Calculations on the etch step (*O)SiF3 + HCl(g) + NH3(g) → *OH + NH3(g) + SiClF3(g) (HCl breaking the last Si-O back bond, with NH3 as the proton's relay; once the site has reacted with 1 HF) on hydroxylated α-quartz SiO2(0001) (9.7 geminal silanols/nm²) (lateral cell size: 1.44 nm²) with rev-vdW-DF2//r²SCAN+rVV10 (remark: r2SCAN+rVV10 missed its lab check on barriers; a barrierless path may exist; a higher saddle may lie on the way; a proton is already shared or passed in the adsorbed state; the saddle covers only a later part of the step) yield an E_a (from the adsorbed state) of 1.63 eV and an overall energy barrier (largest increase from any state to a subsequent one, including desorption) of 1.63 eV.

Calculations on the etch step (*Ge)2(*GeH)GeCl + Cl(g) → (*Ge)2GeCl2 + *GeH• (Cl• breaking the Ge-Ge dimer bond) on dimer-reconstructed Ge(100)-(2×1) surface with each dimer atom capped by one H (in-plane supercell area: 1.28 nm2) with RPBE//r²SCAN+rVV10 (remark: r2SCAN+rVV10 missed its lab check on barriers; a barrierless path may exist; a lower path may exist; its electronic state is in doubt; semilocal DFT tends to lower or remove radicals' barriers; the etchant has already bound at the start; the saddle may be that of another motion) yield an activation barrier from an intermediate of 0.24 eV and an overall barrier (largest rise from any state to a later one) of 0.24 eV.